DFT results

Q: What does optB86b-vdW on r2SCAN geometries give for Cuᵢ migration in ZrB₂ in P6/mmm, No. 191 (remark: not checked against measurements; may not be converged with the cell's size)?
A: The E_sol of Cu at the highest saddle point (μ_Cu = E_bulk) is 9.01 eV.

Q: What does r2SCAN+rVV10 give for a parallel bilayer of InSe with its upper layer shifted 1/6 of the cell's long diagonal from AbbA AbbA stacking (at +2% biaxial strain, sites lettered from the bottom, anions in capitals, AbbA BccB is at 1/3) (remark: not checked against measurements)?
A: The ΔE vs. AbbA BccB stacking is 62.75 meV per unit cell, the perpendicular distance between facing atomic planes of neighbouring layers is 3.557 Å and the potential step (top vacuum minus bottom vacuum) is 2.3 mV.

Q: What does rev-vdW-DF2 give for the conversion of ZnI* + H* to Zn* + HI* over the copper (111) surface (remark: this method missed its lab check; a lower minimum lies just before the saddle; only an estimate, as no saddle converged)?
A: The Ea relative to separately adsorbed reactants is 1.45 eV.

Q: What does ωB97M-V//ωB97X-D3(BJ) give for the gas-phase dissociation GeCl2(NMe2) → GeCl(NMe2) + Cl (remark: not checked against measurements)?
A: The bond cleavage energy at 0 K is 1.94 eV.

Q: What does ωB97M-V without VV10//ωB97X-D3(BJ) give for gaseous Zr(NEtMe)2 (name: bis(ethylmethylamido)zirconium) (remark: a ground state's spin is unsure; spin-contaminated)?
A: The magnitude of the dipole moment is 0.43 D.

Task: estimate the ωB97M(2)//PBE0-D3(BJ) result for the gas-phase reaction TaF4(hmds) → TaF4 + hmds (hmds: bis(trimethylsilyl)amido) (remark: not checked against measurements).
Answer: reaction enthalpy for bond cleavage at 298 K 453.0 kJ/mol

Q: What does r2SCAN+rVV10 give for the system of one Ar atom and an unsupported 1H-WS₂ monolayer with one vacant S site in its upper face (remark: r2SCAN+rVV10 missed its lab check on the few such cases measured)?
A: The adsorption energy (in its physisorption well on the upper side, negative if bound) is -0.154 eV.

Q: What does r2SCAN+rVV10 give for the reaction [C6H5N]H* + Ta(NMe2)5 → [C6H5N]Ta(NMe2)4* + HNMe2 (Ta(NMe2)5 = pentakis(dimethylamido)tantalum) at a full inhibitor layer of aniline (bound by aniline → C6H6N* + ½ H2; 2.0 per nm²) on bare W(110) (1.48 nm² cell) (remark: an unconfirmed saddle)?
A: The partial charge of the reacting H atom at the transition state from Bader analysis is 0.49 e and the partial charge of the reacting Ta atom at the transition state from Bader analysis is 2.62 e.

Task: estimate the r2SCAN with semicore states result for an In atom (bonded to 5 O at 2.05 to 2.24 Å) in amorphous InGaZnO4 (cooled at 270 K/ps) (defect-free, quenched sample 1) (remark: such values missed their lab check, which had only other elements; a learned potential made the glass).
Answer: ¹¹⁵In NMR quadrupolar coupling parameter C_Q 389 MHz

Task: estimate the r2SCAN+rVV10 result for single Pt atom on S-deficient freestanding monolayer GaS, one S atom removed from the top surface (at the site where it settles coming from above).
Answer: Bader effective charge of Pt, positive for electron loss -0.68 e, site-projected moment of Pt (Hirshfeld scheme) 0.00 μ_B, net spin moment 0 μ_B and minimum Pt–Ga separation 2.39 Å

Q: What does PBEsol ΔSCF on r2SCAN+rVV10 geometries give for an F atom (bonded to Al of the surface; F-surface Al 1.68 Å) of reacted SF6 (split into F3S (on N) and 3 × F (on Al)) on bare AlN(10-10) (coverage 1.08 per nm²) (remark: its lab check passed, but had no case like this; other products may be lower)?
A: The F 1s core-electron binding energy (CEBE) from the adsorbate-free substrate's vacuum level on a scale anchored to one measured line is 688.76 eV.

Q: What does harmonic transition-state theory on RPBE//rev-vdW-DF2 give for the reaction O2* → 2 O* on Rh(111) precovered with 1.9 acac per nm² (1.57 nm² cell, acac: acetylacetonate) (remark: any barrier to entering the layer is left out)?
A: The log10 of the reactive uptake coefficient at 300 °C, excluding site blocking by the layer is 0.0.

Q: What does DFT (r2SCAN) give for Si at the coincidence interface of Rh(111) with β-Si3N4(0001) (substituting on the most compressed Rh site, one solute atom per 1.56 nm², matched at 25:3 surface cells, rotated by 30°, Si3N4 strained by 2% and 2%) (remark: not checked against measurements; an idealized interface, with no sites tried inside the Si3N4)?
A: The energy of the segregated solute minus that of the solute on a substitutional site in bulk Rh is -0.10 eV.

Task: estimate the scalar-relativistic MP2 result for a free pair of neutral beryllium and sodium atoms (lowest-energy state found, with respect to the isolated atoms) (remark: not checked against measurements).
Answer: V(r = 0.05 Å) 9151.1 eV, V(r = 0.07 Å) 5875.3 eV, V(r = 0.1 Å) 3534.3 eV, V(r = 0.125 Å) 2495.5 eV, V(r = 0.15 Å) 1837.4 eV and V(r = 0.2 Å) 1088.8 eV

Task: estimate the r2SCAN+rVV10//rev-vdW-DF2 result for the conversion of adsorbed MoO(NH₂)Cl₂ to adsorbed MoO(HCl)(NH)Cl on Mo/N-terminated β-Mo₂N(001) (remark: the same calculation in rev-vdW-DF2 missed its lab check).
Answer: transition-state energy relative to the adsorbed reactant 2.95 eV

Task: estimate the hybrid DFT (HSE06) result for wurtzite ZnO with Li on 8.33% of the cation sites and B on 8.33% of the cation sites (stress-free, one quasi-random Zn40Li4B4O48 cell) (remark: this method missed its lab check).
Answer: calculated E_gap (counting any defect levels) 2.69 eV

Task: estimate the PBE0-D3(BJ) result for gaseous Ti(C5Me5)(NH2)3.
Answer: shortest center-to-ligand Ti-C distance 2.371 Å, maximum centre–ligand Ti–C bond distance 2.387 Å, R(Ti-N), central atom-ligand 1.909 Å, intrinsic atomic orbital charge on the central Ti 1.34 e and Bader partial charge on the Ti centre 2.08 e

Q: What does hybrid DFT (HSE06) give for a H substitutional on S (H_S) in molybdenite (MoS₂) in P6₃/mmc, No. 194 (remark: this charge state isn't settled)?
A: The distance between H and its nearest neighbor Mo in the +1 charge state is 2.06 Å, the H off-site displacement, q = +1 is 0.50 Å, the distance between H and its nearest neighbor Mo in the 0 charge state is 2.04 Å, the H off-site displacement, q = 0 is 0.56 Å, the distance between H and its nearest neighbor Mo in the -1 charge state is 1.99 Å and the H off-site displacement, q = -1 is 0.63 Å.

Q: What does r2SCAN+rVV10//rev-vdW-DF2 give for SiCl₂I₂ adsorbed on RhSi(011) (MnP type, b < a < c setting) with Si termination (remark: the same calculation in rev-vdW-DF2 missed its lab check on binding energies)?
A: The free energy of adsorption with harmonic vibrational contributions at 200 °C and 10 Pa is 0.42 eV, the free energy of adsorption with harmonic vibrational contributions at 300 °C and 10 Pa is 0.67 eV and the free energy of adsorption with harmonic vibrational contributions at 400 °C and 10 Pa is 0.93 eV.

Q: What does DFT (r2SCAN) give for a Zn atom (neighbours O at 1.89, 1.98, 2.03 and 2.06 Å; H at 1.98 Å; nearest metal Zn at 2.95 Å; 1.98 Å from the defect) at interstitial H (charge 0; as H on metal; nearest metals Zn at 1.8 Å, Zn at 2.0 Å, In at 2.3 Å, In at 3.0 Å and Zn at 3.1 Å) in amorphous In-Zn oxide (In:Zn = 1:3) (remark: a learned potential made the glass; the structure isn't a minimum in HSE06; this form is never the stable one in HSE06)?
A: The s-like net spin within the atom's PAW radius is -0.007 electrons, the np↑ − np↓ within the atomic PAW sphere is -0.001 electrons and the nd↑ − nd↓ in the atom's PAW sphere is 0.030 electrons.

Q: What does DD-r2SCAN give for Li in an interstitial position (Liᵢ) in cuprite Cu₂O (at the global minimum of its migration energy profile) (remark: not checked against measurements)?
A: The relaxation volume ΔV_rel of the +1 charge state, Fermi energy at the valence band edge is -6.1 Å^3 and the relaxation volume for q = +1, EF at the CBM is -2.7 Å^3.

Task: estimate the B3LYP-D4/C-PCM result for the second intermediate in the aqueous cleavage of the Si-O bond of Si(OH)2-O in the ring Si(OH)2O(SiH2O)4 (a cluster model of SiO2) by H3PO4 (3 further explicit waters, etchant at 1 mol/L, associative path; at this point: adduct).
Answer: internuclear distance of the scissile Si–O bond to the leaving group 2.004 Å

Task: estimate the ωB97M-V//ωB97X-D3(BJ) result for the O⁻ + WBr⁺ ion-pair channel of gas-phase WOBr under electron impact (remark: not checked against measurements).
Answer: thermochemical threshold at 0 K 13.77 eV

Q: What does r2SCAN on HSE06 geometries give for substitutional Fe (Fe_Si) in Si (charge 0, spin 2, about Cs symmetry, nucleus: Si with 4 Si at 2.34 to 2.36 Å, 3.92 Å from the atom with the most spin, mean of 3 alike)?
A: The ∫(ρ↑ − ρ↓) dV over the atom's Voronoi cell is 0.028 electrons.

Task: estimate the r2SCAN + transition-state theory with a kT/h prefactor result for V_O near the a-Al₂O₃/a-InGa₃Zn₂O₈ interface (2.0 Å into the amorphous Al2O3 from interface 1, total charge +2, reaction: H in the O vacancy + H on a nearby anion → the vacancy + H2) (remark: one path at one site in one model; not checked against measurements).
Answer: log10 of the ZPE-corrected forward rate constant in s⁻¹ at 125 °C -5.9, log10 of the ZPE-corrected forward rate constant in s⁻¹ at 400 °C 2.0, log10(k_rev/s⁻¹) with zero-point energy correction at 125 °C 6.3 and log10(k_rev/s⁻¹) with zero-point energy correction at 400 °C 9.2

Task: estimate the hybrid DFT (HSE06) result for the Cl-N pair (Cl_O–N_O) in m-ZrO₂ (most stable configuration of each charge state) (remark: the supercell may bias an open shell's anisotropy; unreliable, as a carrier is only weakly bound; not checked against measurements).
Answer: strain derivative of the defect formation energy, dE_f/dε, for biaxial tension in the (001) plane, q = -1, EF at the VBM -304 meV/% and dE_f/dε (uniaxial stress ∥ [100], tensile ε > 0, q = -1, EF = E_VBM) -65 meV/%

Q: What does PBE0-D3(BJ) on r2SCAN+rVV10 geometries give for the reaction Si-O + H2O → Si-OH + H-O of one molecule with one Si-O bond in carbon-doped oxide (SiCOH) with one CH3 for every three Si (amorphous Si₃₀C₁₀O₅₅H₃₀ model) (at a typical Si–O–Si linkage of 145°, breaking bond 1.6 Å, target Si bonded to 4 O, leaving O to 2 Si) (remark: not checked against measurements; the glass is a bond-switching model)?
A: The insertion energy of the intact molecule from the gas phase to a site beside the bond in the empty glass is -0.28 eV.

Q: What does scalar-relativistic r2SCAN give for a free pair of neutral iodine and tungsten atoms (lab energies for W on stationary I, classical scattering off the repulsive wall of the lowest electronic state found) (remark: not checked against measurements)?
A: The nuclear contribution to the stopping cross section at 245 eV is 695 eV Å², the nuclear contribution to the stopping cross section at 735 eV is 1340 eV Å², the nuclear contribution to the stopping cross section at 2449 eV is 2530 eV Å² and the nuclear contribution to the stopping cross section at 7346 eV is 4260 eV Å².

Q: What does hybrid DFT (HSE06) give for Zr on W's site beside a vacancy of S in free-standing monolayer 2H-WS2?
A: The thermodynamically stable charge state with the Fermi level at mid-gap is -1 e, the upper limit of the stable charge-state range is 0.00 e and the stable charge state, min. is -2 e.

Q: What does one-shot HSE06 on r2SCAN+rVV10 orbitals and geometries give for a free-standing rutile (P42/mnm) TiO₂(100) slab with 6 cation layers (2×2 cell, with 3 × (O replaced by 2 F) on each face per 54 Å² cell) (remark: this method missed its lab check; the k-mesh can miss a band edge)?
A: The ionisation potential from the bulk valence band maximum averaged over the two faces is 9.14 eV.

Task: estimate the transition-state theory on rev-vdW-DF2//r2SCAN+rVV10 result for the reaction Hf(NMe2)4 → C8H23HfN4* + H* (by C-H scission; Hf(NMe2)4 = tetrakis(dimethylamido)hafnium) at a full inhibitor layer of 3-hexyne (bound by hexyne → C6H9* + ½ H2; 3.4 per nm²), less one molecule per cell, on bare Co(0001) slab (cell footprint 1.47 nm², gas pressure set to 10 Pa) (remark: not checked against measurements; assumes that the H is carried off; with estimated vibrations).
Answer: log10 of net reaction events per site per second at 150 °C, disregarding competing reactions -8.7, log10 of net reaction events per site per second at 250 °C, disregarding competing reactions -8.1 and log10 of net reaction events per site per second at 350 °C, disregarding competing reactions -7.6

Q: What does harmonic transition-state theory on r2SCAN+rVV10//rev-vdW-DF2 give for the surface reaction Mo(N(CH₃)₂)4(ads) → Mo(CH₃NCH₂)(N(CH₃)₂)3(ads) + H(ads) on Mo(110) at a preadsorbed O coverage of 4.6 nm⁻² (1.75 nm² surface supercell) (remark: the same calculation in rev-vdW-DF2 missed its lab check on clean surfaces' barriers; may be too fast, as any rise to the separated fragments isn't counted)?
A: The decadic logarithm of the forward rate coefficient in s⁻¹ at 200 °C is 8.6, the decadic logarithm of the forward rate coefficient in s⁻¹ at 300 °C is 9.4, the decadic logarithm of the forward rate coefficient in s⁻¹ at 400 °C is 9.9 and the log10 of the reactive uptake coefficient at 300 °C, excluding site blocking by the layer is 0.0.